First-principles data

| Formula | Space group | Case | Method | Remark | Net spin moment of the cell [μB] | Largest spin moment on one atom [μB] |
|---|---|---|---|---|---|---|
| LiSr2CuO4 | P4/mmm | magnesium-for-lithium substitution, 1 out of 4 | MGGAC | doubtful | 0.051 | 0.026 |
| MgTaRuIr | F-43m | neutral antisite tantalum on the ruthenium sublattice, cell size N_atoms = 32 | PBEsol | doubtful: the moment doesn't fit the electron count, so bands are partly filled on this k-mesh | 1.445 | 0.593 |